- CH3-functionalized a-SiO2 with 4.1 Si-CH3 sites per nm², N atom (bonded to 3 C; one of 2 alike) of intact adsorbed 1,3-dimethylimidazol-2-ylidene, surface coverage 0.69 nm⁻²: HSE06 ΔSCF on r2SCAN+rVV10 geometries (remark: not checked against measurements; one small patch, and a learned potential made the glass) core-level N 1s binding-energy shift (relative to N bonded to 3 C in gaseous IMe) 0.75 eV
- free-standing ZrO2 slab (parent phase: tetragonal P42/nmc, orientation: (112), cation layers: 8), indexed with a = 3.6 Å, b = 3.6 Å, c = 5.2 Å, 3 × (O → NH) per 37 Å² on each surface: HSE06 on r2SCAN+rVV10 geometries (remark: not checked against measurements; sensitive to the arrangement of H; the k-mesh can miss a band edge) electron affinity E_vac − E_C (bulk E_C, avg. of both faces) 0.48 eV
- InGaZnO4 (amorphous), O atom (bonded to 1 In and 3 Zn; 3.30 Å from the defect) at an O vacancy holding one H (charge +1; as H on metal; the missing O was bonded to 1 In and 3 Zn; nearest metals Zn at 1.9 Å, Zn at 2.0 Å, In at 2.0 Å, Zn at 2.8 Å and Zn at 3.3 Å): r2SCAN meta-GGA (remark: such values missed their lab check; a learned potential made the glass; includes a lasting rearrangement of the glass; the sign means little, as η is near 1) C_Q (e²qQ/h) of ¹⁷O 2.41 MHz, η_Q 0.98
- wurtzite GaN with Zn on 16.7% of the cation sites and Ti on 16.7% of the cation sites, stress-free, one quasi-random Ga32Zn8Ti8N48 cell, uniform polarization reversal through the layered hexagonal structure: r2SCAN+rVV10 (remark: this method missed its lab check; real films switch at far lower fields) forward-switching intrinsic E_c, from the steepest gradient of the energy–polarization path 28.4 MV/cm, E_c,int from the path's maximum slope, backward direction 28.6 MV/cm
- Σ3 (112)[1-10] symmetric tilt CSL boundary in CsCl-type NiAl with Al substituted by Ag, solute coverage of one atom per 0.80 nm²: GGA-PBEsol (remark: not checked against measurements) ΔW_sep per solute atom (Rice-Wang), solute at the most stable site of either fracture surface, negative for embrittlement -0.33 eV
- O vacancy with added F near the interface of orthorhombic Hf0.5Zr0.5O2(100) on amorphous SiO2, 0.3 Å from interface 1, on the orthorhombic Hf0.5Zr0.5O2 side: TASK (remark: one site in one model; shallow levels aren't counted) stable charge across the gap of orthorhombic Hf0.5Zr0.5O2 1 e
- WC (space group P-6m2), WC-type crystal, [2-1-10] tensile test, cell otherwise free to relax: r2SCAN meta-GGA ε_trans (⊥ load, ⊥ [0001]) at ε_axial = +1% -0.3 %, ε_trans (⊥ load, ⊥ [0001]) at ε_axial = +2.5% -0.8 %, ε_trans (⊥ load, ⊥ [0001]) at ε_axial = +5% -1.5 %, ε_trans (⊥ load, ⊥ [0001]) at ε_axial = +7.5% -2.2 %, ε_trans (⊥ load, ⊥ [0001]) at ε_axial = +10% -2.9 %, ε_trans (⊥ load, ⊥ [0001]) at ε_axial = +12.5% -3.6 %
- Mo(110) with one threefold-site O atom per two top-layer Mo atoms (2×1 periodicity), surface Mo atom (bonded to 2 O and 10 Mo, and to O of the adsorbate; 1.1 Å below the adsorbate-free surface's top heavy atom) beside intact adsorbed butanal, surface coverage 0.89 nm⁻²: PBEsol ΔSCF on r2SCAN+rVV10 geometries (remark: its lab check passed, but had no case like this) BE(Mo 3d5/2) relative to the Fermi edge with single-line experimental calibration 228.35 eV, ΔBE(Mo 3d5/2) vs. the substrate peak 0.46 eV
- bixbyite In2O3, vacancy–vacancy complex (V_In–V_O), charge 0, spin 1/2, on the In site with 6 O at a mean 2.19 Å, about C1 symmetry, nucleus: In with 6 O at 2.09 to 2.22 Å, 2.17 Å from the atom with the most spin: DD-PBE0 on HSE06 geometries (remark: this charge is never the stable one) NQCC of ¹¹⁵In -166 MHz, atomic spin population (Voronoi partitioning) -0.008 electrons
- exchange reaction MoF5(g) + Si2H6(g) → MoHF4(g) + SiH3SiH2F(g): ωB97X-D3(BJ) (ωB97X-V for some structures) activation entropy ΔS‡ at 298 K and 1 bar for the doublet pathway from isolated reactants -167.1 J/(mol K), ΔE_ZPE (doublet TS minus separated reactants) 6.1 kJ/mol
- monoclinic HfO2 (space group P21/c), C on O's site next to interstitial Cu, charge -1, at a 4-fold site of O, C1 symmetry, local vibrational mode: the only one: RPBE at r2SCAN's lattice (remark: its lab check passed, but had no case like this; may lie within the host's longitudinal optical band) harmonic frequency ω 854 1/cm
- gaseous W(C6H6)(CO)2, name: (benzene)dicarbonyltungsten: ωB97M-V//ωB97X-D3(BJ) ΔE_relax (cation, neutral geometry → cation geometry) -0.24 eV, energy change of the anion on relaxation from the neutral geometry -0.21 eV
- gas-phase ion-pair formation e⁻ + HfCpBr → HfBr⁺ + Cp⁻ + e⁻: ωB97M-V//ωB97X-D3(BJ) (remark: not checked against measurements; a ground state's spin is unsure; spin-contaminated) thermochemical onset at 0 K 9.83 eV
- amorphous In-Ga-Zn oxide (In:Ga:Zn = 1:4:1), Ga atom (neighbours O at 1.90, 1.93, 1.93, 1.98 and 2.02 Å; nearest metal Ga at 2.97 Å; 3.43 Å from the defect) at interstitial H (charge 0; as H on metal; nearest metals Zn at 2.0 Å, Ga at 2.1 Å, Ga at 2.6 Å, Ga at 2.9 Å and Ga at 3.2 Å): r2SCAN meta-GGA (remark: a learned potential made the glass; this method's Ga and In couplings were 30 to 70% too small in two measured radicals; the isotropic part lacks core polarization; this form is never the stable one in HSE06) isotropic component of the ⁶⁹Ga hyperfine coupling tensor -15.1 MHz, principal ⁶⁹Ga hyperfine coupling constant of smallest magnitude -14.5 MHz, ⁶⁹Ga HFC tensor principal value of intermediate magnitude -15.2 MHz, largest-magnitude principal component of the gallium-69 hyperfine interaction -15.6 MHz
- amorphous mixed oxide of indium, gallium and zinc in the atomic proportions 5:1:3, O atom (bonded to 3 In and 1 Zn; 2.94 Å from the defect) at an O vacancy holding two H (charge +2; as one H on metal and a hydroxyl; the missing O was bonded to 2 In and 1 Zn; nearest metals In at 2.0 Å, In at 2.1 Å, Zn at 2.3 Å, In at 3.2 Å and Zn at 3.3 Å): HSE06 on r2SCAN geometries (remark: such values missed their lab check; a learned potential made the glass) C_Q (e²qQ/h) of ¹⁷O 1.91 MHz
- a-Al2O3 slab with 7.2 surface OH per nm², reaction O-H* + MoO2Cl2 → O-MoO2Cl* + HCl at a full inhibitor layer of butyltrihydroxysilane (bound by Si(nBu)(OH)3 + OH* → SiC4H11O3* + H2O; 3.6 per nm²), 10 Pa gas pressure, 1.11 nm² cell: transition-state theory on optB88-vdW//r2SCAN+rVV10 (remark: not checked against measurements; from a constrained structure, not a true saddle; one patch of a glass that a learned potential made; the slab has a lower form; with estimated vibrations) log10 k_fwd (k_fwd in s⁻¹, adsorbed reactant) at 400 °C 5.0
- clean W(110), surface W atom (bonded to 10 W, and to S of the adsorbate; 0.1 Å above the adsorbate-free surface's top heavy atom; one of 2 alike) beside intact adsorbed HexSH, surface coverage 0.88 nm⁻²: r2SCAN+rVV10 (remark: at best metastable, as a reacted form is lower) smallest bond length d(W–W) 2.70 Å, longest W–W bond length 3.19 Å, W–S bond length to the adsorbate 2.42 Å
- elementary step CH3CH(CH3)OH* + * → CH3CH(CH2)OH* + H* on Ir(111): optB88-vdW//rev-vdW-DF2 (remark: not checked against measurements) energy change of the surface reaction, each species adsorbed on its own -0.14 eV
- Al3Sc (space group Pm-3m), suspended 0.55 nm diameter [110]-oriented nanowire, Al6Sc2 per period, 8 atoms in total: RPBE on rescaled r2SCAN geometries (remark: this method missed its lab check on elements' work functions) work function Φ 3.42 eV
- dissociative ionization of gaseous InH2I into InH2 + I⁺ + 2 e⁻ by electron impact: r2SCAN-D4//ωB97X-D3(BJ) (remark: not checked against measurements) thermochemical onset at 0 K 13.41 eV
- Si–Cl bond cleavage in SiH3-Cl by OH⁻ in aqueous solution, 1 M etchant, +3 explicit H2O, direct reaction, no adduct formed: r2SCAN-D4/SMD//B3LYP-D4 (remark: this method missed its lab check; rough, as its top isn't a saddle) activation free energy at 25 °C (largest rise from the reactants or any earlier minimum) 32.2 kJ/mol, log10 of the Eyring rate constant per bond (s⁻¹) at 25 °C and 1 M etchant 7.2
- CH2CCH* → CH2* + CHC* over the Si-terminated (011) facet of RhSi (MnP-type structure, b < a < c): rev-vdW-DF2 (remark: not checked against measurements) energy change of the surface reaction, each species adsorbed on its own 0.69 eV
- Rh(cod)Cp adsorbed on Rh(111) precovered with 1.3 (Cp) per nm², 1.57 nm² cell, cod: 1,5-cyclooctadiene: rev-vdW-DF2 q_Bader(ads) 0.00 e, work-function difference between the surface with and without the adsorbate -0.79 eV, highest harmonic vibrational frequency of the adsorbate 3112 1/cm
- 4H-SiC(0001), with one OH on each top Si atom, ordered monolayer of the aminosilane C22H49NSi (O-H* + R-SiMe2(NMe2) → O-SiMe2R* + HNMe2, R = octadecyl), 2.04 molecules per nm², 1 per cell: rev-vdW-DF2 (remark: not checked against measurements; on the hexagonally stacked one of this polytype's two terraces) reaction energy per molecule relative to the uncoated surface and gas-phase molecules (negative = favorable) -1.55 eV, areal reaction energy ΔE/A (uncoated surface and gas as reference, ΔE < 0 favorable) -3.2 eV/nm²
- amorphous mixed oxide of indium, gallium and zinc in the atomic proportions 2:1:2, O atom (bonded to 3 In and 1 Zn at 1.95 to 2.29 Å), undefected host, quenched structure no. 3: LAK on r2SCAN geometries (remark: such values missed their lab check; a learned potential made the glass) C_Q (e²qQ/h) of ¹⁷O -2.26 MHz
- O(2×2)/Ru(0001) surface with hcp-site O at 1/4 ML coverage, O atom (in ClMoO2; bonded to Mo, and to Ru of the surface) of the adsorbed product of the step MoO2Cl2 → MoO2Cl* + Cl*, surface coverage 0.99 nm⁻²: RPBE ΔSCF on r2SCAN+rVV10 geometries (remark: not checked against measurements; the product may have lower forms) ΔE_B(O 1s) relative to Mo-bonded O in MoO2Cl2 gas with the surface's pre-adsorption work function added -3.08 eV
- (01-12) InF3, reaction In(CO)2* + 3 F* → In vacancy + InF3(CO)2(g) at a top In atom (originally bonded to 6 F), A = 1.17 nm² per surface cell: RPBE//r2SCAN+rVV10 (remark: not checked against measurements; a state may be metastable) etch product desorption energy 0.82 eV
- the gas-phase dissociative ionization e⁻ + IrCl(CO)2 → IrCl(CO)⁺ + CO + 2 e⁻: PBE0-D3(BJ)//ωB97X-D3(BJ) (remark: not checked against measurements) thermochemical onset at 0 K 11.89 eV
- F2 adsorbate on β-phase Si3N4(0001) with 6.0 F and 6.0 NH per nm², molecular adsorbate, areal density 0.67 nm⁻²: ωB97M-V//r2SCAN+rVV10 (remark: not checked against measurements; at best metastable, as a reacted form is lower in r2SCAN+rVV10) E_ads (negative for stable adsorption) -0.15 eV
- RuCpEt(CO)2 adsorbed on diamond(100)-(2×1), with one H on each dimer atom, molecular adsorbate, areal density 0.99 nm⁻²: r2SCAN+rVV10 (remark: not checked against measurements) E_ads (negative for stable adsorption) -0.60 eV
- the gas-phase reaction MoO2Cl2 + SiH4 → MoO2HCl + SiH3Cl: r2SCAN-D4//PBE0-D3(BJ) (remark: not checked against measurements) ΔH_298K for the reaction 58.0 kJ/mol
- gaseous Sn(NH2), name: amidotin: ωB97M-V//ωB97X-D3(BJ) ΔE_relax (cation, neutral geometry → cation geometry) -0.03 eV, energy change of the anion on relaxation from the neutral geometry -0.18 eV